| formula | symmetry | system | theory | remark | result |
|---|---|---|---|---|---|
| Nb4AlC2As | P-6m2 | neutral Nb vacancy (V_{Nb}) (site 1 of 2), 32-atom supercell, referenced to the pure elements | SG4 | - | defect formation energy 3.71 eV |
| In5S7 | C2/m | (110) surface, 3.6 Å film | r2SCAN | - | mean distance to the nearest neighbour 2.456 Å; distance between the film's outermost nuclei 3.436 Å; shortest distance between two atoms 2.368 Å |
| Rh2AgAuP4O16 | C2/m | - | PBEsol | - | density of states within about 0.4 eV of the Fermi level 0.475 states/eV per atom; largest spin moment on one atom 0.027 μB |
| BaCa2Ti2H14 | I4/mmm | neutral H vacancy (V_{H}) (2-fold site), supercell size: 38 atoms | LDA | doubtful | calculated widest gap near the Fermi level 1.214 eV |
| Bi2Sb2TeSe5 | - | 2D sheet | r²SCAN+D3(BJ) | - | ionization energy 5.78 eV |
| PtTe(101) surface | P42/mmc | 13.6 Å thick | HISS | - | electron affinity 4.64 eV |
| LiMgCl2Br | P21/m | neutral Li vacancy (V_{Li}), supercell size: 30 atoms | SCAN+rVV10 | - | calculated widest gap near the Fermi level 5.604 eV; calculated gap between filled and empty levels 0.000 eV |
| Sc4Te4Se(110) surface | C2/m | 15.1 Å thick | LDA | - | work function 3.94 eV |